Simulation summary

Calculations on cubic palladium diselenide (biaxially strained by -1.5% in the (111) plane, cell otherwise fixed) with GGA-PBE yield a D(E) averaged from about 0.4 eV below to about 0.4 eV above E_F of 0.555 states/eV per atom, a strain energy per atom of 5.552 meV/atom and an avg. in-plane stress (+ = tension) of -2.994 GPa.